DFT results

formula	symmetry	functional	remark	result
KNbWO6	Imma, no. 74	MACE-MPA-0+D3(BJ) (machine-learned potential)	-	bulk modulus 101 GPa
Ga3AsSb2	I-4m2, no. 119	PBE+D3	doubtful	shear modulus (Hill average) 31.02 GPa; Young's modulus (Hill average) 77.91 GPa; elastic constant C11 97.48 GPa; elastic constant C12 23.52 GPa; elastic constant C13 38.25 GPa; elastic constant C33 83.39 GPa